r2SCAN + Boltzmann transport with a constant relaxation time run on SrNb4O6 in P4/mmm, r2SCAN structure (remark: this method missed its lab check on Hall coefficients for a constant mean free path; the mean Hall coefficient's sign depends on the scattering that is assumed; so anisotropic that a polycrystal's value can lie far from the mean; numerically unsure, as it hardly conducts in one direction) finished: normal Hall coefficient at 295 K (low field along a, negative for n-type conduction) = 0.995 ×10⁻¹⁰ m³/C, normal Hall coefficient at 295 K in a weak magnetic field parallel to c (negative for n-type conduction) = -2.60 ×10⁻¹⁰ m³/C, directionally averaged low-field Hall coefficient R_0 at T = 295 K = -0.202 ×10⁻¹⁰ m³/C
ωB97M-V//ωB97X-D3(BJ) run on the gas-phase dissociative ionization e⁻ + CHF2 → CF2⁺ + H + 2 e⁻ (remark: not checked against measurements) finished: 0 K thermochemical limit for the reaction = 14.01 eV
RPBE run on 5-atom tantalum cluster on the bare (001) face of β-Mo2N, unreacted with the surface (remark: the same calculation in r2SCAN+rVV10 missed its lab check; rests on an intact structure that is metastable against reacting with the surface) finished: energy of the heaped or upright form less the flat-lying form = -0.32 eV
transition-state theory with Eckart tunneling on ωB97M-V//ωB97X-D3(BJ) run on the gas-phase protolysis Ga(C2H5)3 + HCl → Ga(C2H5)2Cl + C2H6 (remark: this method missed its lab check on rates) finished: log₁₀ of the second-order rate constant (cm³ molecule⁻¹ s⁻¹) in the infinite-pressure limit at 100 °C = -15.1, log₁₀ of the second-order rate constant (cm³ molecule⁻¹ s⁻¹) in the infinite-pressure limit at 200 °C = -14.7, log₁₀ of the second-order rate constant (cm³ molecule⁻¹ s⁻¹) in the infinite-pressure limit at 300 °C = -14.4, log₁₀ of the second-order rate constant (cm³ molecule⁻¹ s⁻¹) in the infinite-pressure limit at 400 °C = -14.2